rev-vdW-DF2 run on SrSnF6 in P42/m finished: theoretical density = 4.48 g/cc, energy above the convex hull of competing phases = -57 meV/atom
r²SCANh run on Zn2OH(OH) in Pmn21 finished: calculated Eg^dir = 3.83 eV, theoretical density = 4.28 g/cc, energy above the convex hull of competing phases = 62 meV/atom
r²SCAN+rVV10 run on Sr4SnTeSe in I212121, Va_Se× finished: vacancy-induced Δμ_tot = 0.00 μ_B
r²SCAN+U ΔSCF, scaled to measurement run on Ca3Ta4O12F2 in R-3m finished: predicted lowest Ce³⁺ 4f → 5d excitation energy = 3.65 eV
DFT (r2SCAN) run on NaAgAl2O4 in Pc, (101) surface finished: E_surf = 1.34 J/m2
rev-vdW-DF2 run on Pt2BiSb in P-6m2 finished: theoretical density = 13.45 g/cc, energy above the convex hull of competing phases = 18 meV/atom, Fermi-level density of states = 0.50 per eV per atom
r²SCAN+rVV10 run on AgHgCd2InTeS4 in C2221 finished: net magnetic moment μ = 0.00 μB/atom
DFT (r2SCAN) run on zinc silicon arsenide (ZnSiAs2) in C222 finished: net magnetic moment μ = 0.00 μB/atom